DFT results

We ran PBEsol on VSiP [#129] and found that its formation energy per atom is -0.62 eV atom⁻¹. When LaFeSi2 [#63] is calculated with r²SCAN, the formation energy per atom is -0.54 eV atom⁻¹. We ran HSE06 on CdAl4Sb4O [#160] and found that its formation energy per atom is -0.47 eV atom⁻¹. When FePd [#221] is calculated with SCAN (remark: not the ground state; doubtful: it includes the strain energy of another functional's geometry), the formation energy per atom is -0.10 eV atom⁻¹. When MnFe2PtNi2 [C2/m] is calculated with PBEsol, the formation energy per atom is -0.06 eV atom⁻¹. We ran MACE-MPA-0 (machine-learned potential) on Sr4As2O [I4mm] and found that its formation energy per atom is -1.65 eV atom⁻¹. We ran LDA on MoCo4Pt [F-43m] and found that its formation energy per atom is -0.09 eV atom⁻¹. We ran RPA@r2SCAN on LiVOsSn [#216] (remark: doubtful: it includes the strain energy of another functional's geometry) and found that its formation energy per atom is -0.23 eV atom⁻¹. When C6Cl4BrNO [P21] is calculated with HSE06+D3(BJ) (remark: doubtful: it includes the strain energy of another functional's geometry), the formation energy per atom is 0.05 eV atom⁻¹. When ordered In0.5Ga0.5As [#156] is calculated with LDA, the formation energy per atom is -0.23 eV atom⁻¹. We ran PET-OMat-S (machine-learned potential) on FeCo3B4 [#6] and found that its formation energy per atom is -0.37 eV atom⁻¹. We ran r²SCAN on SnGe4Si7 [#8] and found that its formation energy per atom is 0.08 eV atom⁻¹. We ran MACE-MPA-0 (machine-learned potential) on CaPtSe3 [#194] (remark: doubtful: it relaxed to a cell whose proportions differ from the given one's by over 8%) and found that its formation energy per atom is -0.73 eV atom⁻¹. When Ag2ZnGeTe4 [#121] is calculated with PET-OMAD-S (machine-learned potential), the formation energy per atom is -0.09 eV atom⁻¹. When Ir2AlB [Cmcm] is calculated with RPA@r2SCAN, the formation energy per atom is -0.54 eV atom⁻¹. When CsBe4As3 [#123] is calculated with PET-OMAD-S (machine-learned potential), the formation energy per atom is -0.27 eV atom⁻¹.